Computed values

When Hg7Se2Te5 (space group R3m) is calculated with PBEsol, the calculated bandgap is 0.00 eV.

We ran r2SCAN+D3(BJ) on MgV2F6 (space group C2/m) (remark: not the ground state; doubtful) and found that its hole eff. mass (directional harmonic avg.) is 6.428 m_e.

We ran PBEsol on F3 Ga1 V1 (space group Pm-3m) and found that its average volume per atom is 13.5 Å^3/atom.

When In1 N6 Sc2 Y3 (space group P4/mmm) is calculated with r²SCAN, the average volume per atom is 13.3 Å^3/atom.

We ran PBEsol on As1 Ga2 In2 P3 (space group Cmm2) and found that its average volume per atom is 23.3 Å^3/atom.

We ran r2SCAN+SOC on Mo4 Ta1 W1 (space group Cmmm) and found that its mean density of states in a window of roughly ±0.2 eV centred on EF is 0.449 states/eV per atom.

We ran PBEsol on Ni2 O7 Pb1 Sn2 (space group I4/mmm) (remark: not the ground state) and found that its average volume per atom is 11.9 Å^3/atom.

When ordered W0.5Mo0.5Ge2 (space group P4/mmm) is calculated with r²SCAN, the calculated bandgap is 0.00 eV.

We ran GAM on Ag1 Na2 Nb1 O4 (space group I-42m) and found that its calculated bandgap is 2.19 eV.

When ordered Mo0.75W0.25C (space group Cm) is calculated with r²SCAN, the average volume per atom is 11.3 Å^3/atom.

We ran PBEsol on Hg1 I1 O2 Sb1 (space group P21/m) and found that its hole eff. mass (directional harmonic avg.) is 1.089 m_e, its modulus of rigidity (Hill average) is 14.32 GPa, its Hill-averaged Young's modulus is 35.77 GPa, its polycrystalline Poisson's ratio ν (Hill average) is 0.249 and its longitudinal wave velocity of the polycrystalline aggregate is 2.470 km/s.

We ran r2SCAN-L on ordered AlP0.75Sb0.25 (space group R3m) and found that its average volume per atom is 22.3 Å^3/atom.